Simulation summary

1. Σ59 (553)[1-10] symmetric tilt grain boundary in CsCl-type RhAl: r2SCAN closest Al-Al approach 2.54 Å, nearest-neighbour Al–Rh spacing (minimum) 2.38 Å, closest Rh-Rh approach 2.80 Å
2. Ca/Hf co-substituted wurtzite AlN with cation-site fractions of 8.33% Ca and 8.33% Hf, (0001) film at -3% biaxial strain, one quasi-random Al40Ca4Hf4N48 cell: r2SCAN (remark: not checked against measurements) lattice parameter a 3.111 Å, lattice constant c 5.166 Å
3. solid Fe(C8H7F3NOS)2(OtBu) (C8H7F3NOS has SMILES Cc1nc(C=C([O-])C(F)(F)F)sc1C), molecular crystal, space group P-1, 2 formula units per primitive cell: rev-vdW-DF2 (remark: this method missed its lab check on differences between like compounds; this functional's sublimation energies depend on the pseudopotentials) static sublimation energy without vibrational contributions 182.4 kJ mol⁻¹, ΔH$_{sub}$(298 K) estimated as ΔE$_{static}$ − 2RT 177.4 kJ mol⁻¹, negative of the intermolecular lattice energy 193.8 kJ mol⁻¹, conformational energy change from the in-crystal to the relaxed gas-phase geometry -11.4 kJ mol⁻¹
4. hydroxylated rutile SnO$_2$(110) (4.7 terminal OH nm⁻², 4.7 bridging OH nm⁻²), reaction (O)2Sn(NMe2)2* + H2O → (O)2Sn(NMe2)(OH)* + HNMe2 (co-reactant's ligand exchange; following O-H* + Sn(NMe2)4 → O-Sn(NMe2)3* + HNMe2 and then O-H* + O-Sn(NMe2)3* → (O)2Sn(NMe2)2* + HNMe2; the grafted Sn is bonded to two O of the surface), 1.29 nm² cell: r2SCAN+rVV10 (remark: sensitive to the slab's thickness; the starting fragment isn't quite the equation's) transition-state interatomic distance of the H–N bond made in the reaction 1.37 Å, transition-state interatomic distance of the Sn–O bond made in the reaction 2.24 Å, R(O-H) in the transition-state geometry, bond broken 1.17 Å, R(Sn-N) in the transition-state geometry, bond broken 2.14 Å, lower bound on the imaginary frequency of the transition state 906 cm^-1
5. gaseous InH3(PMe3), name: trihydrido(trimethylphosphine)indium: CCSD(T)//ωB97X-D3(BJ) (remark: not checked against measurements) first vertical ionization energy 9.27 eV, adiabatic IE to a weakly bound cationic complex of fragments 6.89 eV
6. gas-phase reaction HfMe4 + H2O → HfMe3(OH) + CH4: PBE0-D3(BJ) (remark: a structure keeps a stray imaginary mode) size of the imaginary frequency along the reaction coordinate at the transition state 925 cm^-1, d(O-H) of the breaking bond in the transition state 1.141 Å, d(Hf-C) of the breaking bond in the transition state 2.413 Å, d$_{TS}$(C-H), forming bond 1.498 Å, d$_{TS}$(Hf-O), forming bond 2.192 Å
7. PH$_3$ adsorbed on H-terminated Si(100)-(2×1) with one H per dimer atom, coverage 0.85 per nm², intact: r2SCAN+rVV10 (remark: not checked against measurements) binding energy to the surface (negative if bound) -0.20 eV
8. amorphous oxide with a metal composition of In:Ga:Zn = 1:3:6, Ga atom (with a share of the trapped electrons; neighbours O at 1.97, 1.97 and 1.98 Å; H at 1.88 Å; nearest metal Zn at 2.37 Å; 1.82 Å from the defect) at an O vacancy holding one H (charge -1; as H on metal; the missing O was bonded to 2 Ga and 1 Zn; nearest metals Ga at 1.8 Å, Zn at 2.0 Å, Ga at 2.4 Å, Zn at 2.5 Å and Zn at 3.1 Å): r2SCAN (remark: not checked against measurements; a learned potential made the glass; it may ionize in a larger cell; metals trap two of the electrons, and in HSE06 such forms are almost never as stable as charge +1; without the cell's charged background, about 0.2 eV higher per unit of positive charge; with the core hole its sign may differ) initial-state chemical shift of the Ga 1s binding energy from its mean in the defect-free film -0.24 eV, initial-state Ga 1s core-level binding energy shift relative to the same atom in the defect-free structure -0.24 eV
9. α-silicon nitride (space group P31c), C interstitial defect: G0W0 from r2SCAN + r2SCAN relaxation energies (remark: a lower state may be missing; the host's gap may be too narrow; not converged with the cell's size; not checked against measurements) charge-state transition level (1+/2+) referenced to the VBM 1.77 eV, charge-state transition level (0/1+) referenced to the VBM 2.53 eV, charge-state transition level (2−/0) referenced to the VBM 3.50 eV
10. amorphous oxide with a metal composition of In:Ga:Zn = 3:1:2, O atom (bonded to 1 In and 3 Zn; 3.79 Å from the defect) at an O vacancy holding one H (charge +1; as H on metal; the missing O was bonded to 2 In and 1 Ga; nearest metals In at 2.0 Å, In at 2.4 Å, Ga at 2.4 Å, Ga at 3.2 Å and Zn at 3.5 Å): HSE06 on r2SCAN geometries (remark: such values missed their lab check; a learned potential made the glass) C_Q(¹⁷O) 3.18 MHz
11. gas-phase reaction SiPh(OMe)3 → SiPh(OMe)2 + OMe: PBE0-D3(BJ) d$_{reactant}$(Si-O), leaving ligand 1.638 Å, total Wiberg-Mayer bond order to the dissociating ligand 0.75, relaxed force constant of the bond that breaks 462 N/m, Σq_Bader over the atoms of the leaving ligand, reactant state -0.83 e, non-ZPE-corrected dissociation energy to fragments in their unrelaxed geometries 506 kJ mol⁻¹
12. intermediate of the gas-phase reaction Ru(C2H5)Cp(CO)2 + Si(NH2)4 → Ru(NH2)Cp(CO)2 + Si(NH2)3(CH2CH3), singlet, with both the old and the new bonds, off the path; second reactant: a molecular model of an amino group; surface modeled: silicon nitride: ωB97X-D3(BJ) silicon–carbon distance for the bond that the reaction forms 2.04 Å, bond order (Mayer) of the Si–C bond formed on going from reactants to products 0.85
13. elementary step CH$_2$CO* + * → CHCO* + H* on Mo(110): optB88-vdW//rev-vdW-DF2 (remark: the same calculation in rev-vdW-DF2 missed its lab check) activation energy from the adsorbed reactant 0.67 eV, transition-state energy relative to the gas-phase reactant -2.13 eV
14. a 2-atom Co cluster on Rh(111), lowest form found, unreacted with the surface: RPBE (remark: the same calculation in r2SCAN+rVV10 missed its lab check) cluster binding energy per atom vs. separated adatoms on the surface (positive = bound) 0.17 eV, reaction energy for cluster(N) → cluster(N−1) + isolated adatom, all adsorbed 0.34 eV, formation energy per atom relative to the bulk metal 0.99 eV, E$_{bind}$ per atom, free-atom reference (positive = stable) 3.36 eV
15. hexagonal BaTaSe$_3$ (space group P6$_3$/mmc), r2SCAN structure: r2SCAN + Boltzmann transport with a constant relaxation time (remark: this method missed its lab check on Hall coefficients for a constant mean free path; without dispersion, so weakly bound layers or chains may lie too far apart; so anisotropic that a polycrystal's value can lie far from the mean) low-field ordinary Hall constant at 295 K for a field applied along the a direction (positive if hole-like) -3.58 ×10⁻¹⁰ m³/C, 295 K low-field ordinary Hall coefficient (B along c, electrons negative, holes positive) -53.8 ×10⁻¹⁰ m³/C, direction-averaged initial slope dρ_H/dB of the ordinary Hall resistivity at 295 K (negative if electron-like) -20.3 ×10⁻¹⁰ m³/C
16. interstitial W in amorphous Ru$_{50}$Ta$_{50}$, relaxed from the largest voids, mean over sites: r2SCAN (remark: a learned potential made the glass) Q$_B$(W) at the TS of the lowest-E$_a$ hop -0.10 e, Bader volume of W at the transition state of the easiest hop 17.7 Å3, atomic magnetic moment of W at the saddle of the minimum-barrier hop 0.0 Bohr magnetons, W nearest-neighbor distance in the transition state of the easiest hop 2.46 Å
17. CH$_4$ on free-standing graphene, coverage 0.77 per nm², intact: rev-vdW-DF2//r2SCAN+rVV10 binding energy to the surface (negative if bound) -0.13 eV
18. gaseous GeF(OH)2, name: fluorodihydroxogermanium: ωB97X-D3(BJ) energy of zero-point vibrations 0.789 eV, lowest harmonic vibrational frequency 69 cm^-1, highest harmonic frequency ω$_{max}$ 3884 cm^-1
19. cubic In$_3$AlAs$_4$ (space group P$\bar{4}$3m), Cu dopant on an Al site, an ordered alloy: r2SCAN+rVV10 with HSE06 band edges (remark: this method missed its lab check) q$_{max}$ (stable charge states) 0.00 e, lowest charge state that is stable -2 e
20. amorphous SiO2 with 4.1 OH per nm², reaction O-H* + HfCl4 → O-HfCl3* + HCl at a full inhibitor layer of (3-aminopropyl)triethoxysilane (bound by APTES + H* → SiC7H18NO2* + C2H6O; 1.4 per nm²), less one molecule per cell,, 1.45 nm² cell, gas at 10 Pa: transition-state theory on ωB97M-V//r2SCAN+rVV10 (remark: not checked against measurements; one patch of a glass that a learned potential made; the slab has a lower form; with estimated vibrations) log10 of the net turnover frequency in s⁻¹ at 150 °C, neglecting competing reactions 2.7, log10 of the net turnover frequency in s⁻¹ at 250 °C, neglecting competing reactions 4.0, log10 of the net turnover frequency in s⁻¹ at 350 °C, neglecting competing reactions 4.1
21. elementary step CH$_3$N* → CH$_3$* + N* at the Al/Ni-terminated (110) surface of NiAl: r2SCAN+rVV10//rev-vdW-DF2 (remark: the same calculation in rev-vdW-DF2 missed its lab check) activation energy from the adsorbed reactant 1.97 eV
22. the reaction SiCl3I* → SiCl3* + I* on Si-terminated CoSi2(111): harmonic transition-state theory on RPBE//rev-vdW-DF2 log10 of the reverse rate constant in s⁻¹ at 300 °C, per site at unit coverages -1.6, log₁₀ of the surface reaction probability per collision from the gas phase at 300 °C -13.2
23. SiH$_3$N(CH$_3$)$_2$* on Ni/Si-terminated NiSi(111): optB88-vdW//rev-vdW-DF2 (remark: the same calculation in rev-vdW-DF2 missed its lab check; some starts fell apart, so it may be short-lived) ΔE$_{ads}$ (negative for stable adsorption) -1.24 eV, formation energy relative to CH$_4$(g), NH$_3$(g), SiH$_4$(g) and H$_2$(g) 0.34 eV
24. gas-phase reaction C6H5NH2 + cyclo[CH2SiH2CH2SiH2] → C6H5NHSiH2CH2SiH2CH3, second reactant: a molecular model of a carbosilane ring of two Si; surface modeled: a low-k organosilicate: transition-state theory with Eckart tunneling on r2SCAN-D4//ωB97X-D3(BJ) (remark: not checked against measurements) log₁₀[k$_∞$(100 °C)/(cm³ molec⁻¹ s⁻¹)] -34.4, log₁₀[k$_∞$(200 °C)/(cm³ molec⁻¹ s⁻¹)] -30.4, log₁₀[k$_∞$(300 °C)/(cm³ molec⁻¹ s⁻¹)] -27.7, log₁₀[k$_∞$(400 °C)/(cm³ molec⁻¹ s⁻¹)] -25.9
25. F-43m GaAs containing 8.1×10²⁰ cm⁻³ of Mg_Ga defects (3.7% of Ga sites), periodic array of neutral dopants, at the undoped r2SCAN lattice, no spin-orbit coupling: r2SCAN (remark: not checked against measurements) ε$_v$ − ε$_F$ 0.234 eV, depth of the Fermi level below the CBM 1.162 eV
26. amorphous form of InGaZnO$_4$, O atom (bonded to 1 Ga and 3 Zn; 2.48 Å from the defect) at an O vacancy holding two H (charge 0; as two H on metals; the missing O was bonded to 3 In and 1 Ga; nearest metals Ga at 1.7 Å, In at 2.1 Å, In at 2.3 Å, In at 2.6 Å and Zn at 3.4 Å): r2SCAN (remark: such values missed their lab check; a learned potential made the glass) C_Q(¹⁷O) -3.73 MHz, EFG tensor asymmetry 0.14
27. Hf(cyclo[C(CH2)CHCHCHCH]) adsorbed on Si-terminated HfSi(210) (axes b < c < a): optB88-vdW//rev-vdW-DF2 (remark: the same calculation in rev-vdW-DF2 missed its lab check) ΔE$_f$ (vs. Hf(s), CH$_4$(g), H$_2$(g)) 5.10 eV
28. gaseous LuI2, name: lutetium diiodide: ωB97M-V//ωB97X-D3(BJ) (remark: not checked against measurements; probably a little low, as the bonds to iodine come out too short) vertical EA 1.76 eV, vertical detachment energy of the anion 2.03 eV
29. non-crystalline Al$_2$O$_3$ carrying 7.2 OH per nm² of surface, surface O atom (bonded to Al, and to C of the adsorbate; accepting an H bond from O; 0.7 Å below the adsorbate-free surface's top heavy atom) beside reacted MeCHO (bonded to the surface, from which H2O came loose), coverage 0.90 per nm²: r2SCAN ΔSCF on r2SCAN+rVV10 geometries (remark: one small patch, and a learned potential made the glass; the surface is metastable, as it has a lower form; other products may be lower) binding energy E$_b$ of the oxygen 1s level with respect to the vacuum level of the surface without adsorbates (calibrated to one measured line) 536.41 eV, O 1s binding energy shift relative to the substrate peak 0.38 eV, O 1s BE shift from the substrate line (initial-state part only) -0.03 eV, relaxation contribution to the O 1s chemical shift with respect to the substrate peak 0.41 eV
30. aqueous speciation reaction [Sb(OH)$_3$] + C$_2$H$_2$O$_4$ = [Sb(C$_2$O$_4$)(OH)(H$_2$O)] + H$_2$O, ligand, in any protonation state: oxalate: ωB97M-V/SMD//B3LYP-D4 with 12 explicit outer waters (remark: not checked against measurements, and ωB97M-V/SMD's mean absolute error on binding constants is 1.8 log units) log K at 25 °C 6.9, standard Gibbs free energy of reaction at 25 °C -39.4 kJ mol⁻¹
31. Σ51 (551)[1-10] symmetric tilt grain boundary in CsCl-type RuAl: RPBE (remark: not checked against measurements; the work of separation may be too high; may not be converged; may depend on the cell's size) work of separation 3.04 J m-2
32. gas-phase reaction In(NMe2)3 + H2O → In(NMe2)2(OH) + HNMe2: transition-state theory on r2SCAN-D4//PBE0-D3(BJ) (remark: not checked against measurements; the saddle lies below the separated products; the reactants first form a complex; the barrier from the reactants' complex may be much higher) log10 k$_{eff}$ (s⁻¹) per molecule at 100 Pa co-reactant pressure and 400 °C 6.5